TM gives Pd7Li (Fm-3m) (on the lattice of Pd7Ni) an electronic density of states near the Fermi level (within about 0.2 eV) of 1.456 states/eV per atom. HSE06 hybrid DFT predicts that TlIn3P2Bi2 (#5) has an enthalpy of formation of -0.07 eV atom⁻¹. PET-OMAD-S (machine-learned potential) gives MgCuP (#189) a mean atomic volume of 14.3 A^3/atom. HISS gives TiWCoCu (#47) (+2% uniaxial strain along [001]) a mean atomic volume of 13.1 A^3/atom. DFT (PBEsol) predicts that In3Al4As7 (R3m) has a hole conductivity effective mass (directional harmonic mean) of 0.127 m_0, a shear modulus (VRH average) of 33.06 GPa, a Hill-averaged Young's modulus of 84.66 GPa, an elastic tensor component C11 of 114.4 GPa and an elastic tensor component C12 of 41.98 GPa. MACE-MPA-0 (machine-learned potential) gives Ni7Au (Fm-3m) a shear modulus (VRH average) of 84.37 GPa, a Hill-averaged Young's modulus of 220.7 GPa, an elastic tensor component C11 of 257.2 GPa, an elastic tensor component C12 of 158.2 GPa, an elastic tensor component C44 of 120.6 GPa and a VRH Poisson's ratio of 0.308. HLE16 predicts that In2S2Se (#44) (remark: doubtful) has a mean high-frequency relative permittivity of 4.902 and an orientationally averaged refractive index in the long-wavelength limit of 2.214. DFT (PBEsol) predicts that ordered Sr2.5Ca0.5Ag2Li (#12) has a mean atomic volume of 29.3 A^3/atom.